Calculated properties

Crystal & Space group & System & Theory & Energy cost of swapping two nearby atoms [eV] \\
\hline
Cu$_{3}$AsSe$_{4}$ & I-42m & As/Cu site exchange, charge: 0 & r2SCAN & 1.18 \\